Calculated properties

NaHgSbS4 [I-4, tetragonal] / DD-RSH-CAM / calculated bandgap energy: 3.4 eV
ZrAl2Ga [P4/mmm, tetragonal] / optB86b-vdW / calculated bandgap energy: 0.0 eV
CaNi2Ge2 [I4/mmm, tetragonal] / optB88-vdW / calculated bandgap energy: 0.0 eV
ZrRuN [P4/nmm, tetragonal] / r2SCAN meta-GGA / calculated bandgap energy: 0.0 eV
ZrAl3-type Pd3In [I4/mmm, tetragonal], +1% strain applied along the [001] axis / r²SCAN+SOC / calculated bandgap energy: 0.0 eV
chalcopyrite MgSnAs2 / HSE06 hybrid DFT / calculated bandgap energy: 1.3 eV
GePtO4 [I41md] / HSE06 hybrid DFT / calculated bandgap energy: 2.8 eV
ordered Hg0.25Mg0.75O [P-4m2, tetragonal] / AM05 / calculated bandgap energy: 0.8 eV
Cs2LiGaCl6 [P-3m1] / HSEsol / calculated bandgap energy: 4.8 eV
Ba3Mg2Cu2As4 [P-3m1, trigonal] / GW (G0W0 from r²SCAN) / calculated bandgap energy: 0.5 eV
Cr3WSb8 [P422, tetragonal], biaxially strained by -3.6% in the (110) plane / HSE06 hybrid DFT / calculated bandgap energy: 0.0 eV
RbSnInBr4Cl2 [C2, monoclinic], -2.4% equibiaxial strain in (001), other strain components zero / r²SCANh / calculated bandgap energy: 3.0 eV
digallium trisulfide [Imm2, orthorhombic], biaxially strained by +0.5% in the (001) plane / evGW0@r²SCAN / calculated bandgap energy: 3.2 eV; vs lab value: unstrained Ga2S3 (Cc): band gap = 2.8 eV
Sr2AgO2I [R-3m, rhombohedral], same cell size and shape as Sr2AgO2Br / HSE06 hybrid DFT / calculated bandgap energy: 3.8 eV
Cs2Al2P2S [C2/m], -2% biaxial strain in the (001) plane / HSE12s+SOC / calculated bandgap energy: 2.5 eV
InGa3AsBi3 [R3m], on the lattice of InGa3AsSb3 / HSE12 / calculated bandgap energy: 0.0 eV
ordered Ga0.2Al0.8As [I-4, tetragonal] / AM05 / calculated bandgap energy: 1.4 eV
LaNiSb [P63/mmc, hexagonal] / HSE06 hybrid DFT / calculated bandgap energy: 0.0 eV
YGaCO [R-3m, rhombohedral] / HSE06 hybrid DFT / calculated bandgap energy: 1.6 eV
ZrTiAu [Imma, orthorhombic] / PBEsol+DMFT / calculated bandgap energy: 0.0 eV
ordered MgSe0.5Te0.5 [P3m1, trigonal] / HSE06 hybrid DFT / calculated bandgap energy: 2.6 eV
LaGaSi [C2/m, monoclinic] / DFT-LDA / calculated bandgap energy: 0.0 eV
tristrontium diarsenide [P-3m1, trigonal] / DFT (PBEsol) / calculated bandgap energy: 0.5 eV
HfZrO4 [Pc] / r2SCAN meta-GGA / calculated bandgap energy: 4.3 eV
Be2SnGeP4 [I-4], -1% biaxial strain in the (001) plane / TASK / calculated bandgap energy: 1.3 eV
CaNi4O8 [R-3m], -1% uniaxial strain along [0001] / HISS / calculated bandgap energy: 2.3 eV
Sc2S2Te [Immm], +1.5% biaxial strain in the (100) plane / PBEsol0 / calculated bandgap energy: 2.1 eV
MgY2Ag [Fm-3m, cubic] / HSE06 hybrid DFT / calculated bandgap energy: 0.0 eV
LaTi2Mn3 [P4/mmm, tetragonal] / DFT (PBEsol) / calculated bandgap energy: 0.0 eV
ordered Sc0.75In0.25N [P4/mmm, tetragonal], +0.5% strain applied along the [001] axis / HSEsol / calculated bandgap energy: 1.3 eV
GaAlAs2 [P3m1], +1% biaxial strain in the (0001) plane / DFT (PBEsol) / calculated bandgap energy: 0.6 eV
Ba2SeH2 [P-3m1, trigonal] / r2SCAN meta-GGA / calculated bandgap energy: 2.3 eV